* Ag2Mo3Te6 (space group P-31m), gap: HSE06, wavelength: 340, period: 93, width: 28, height: 140: Meep, on r²SCAN+rVV10 wire grid polarizer contrast ratio at 340 nm 43.6 dB, wire-grid polarizer transmittance at 340 nm 61 %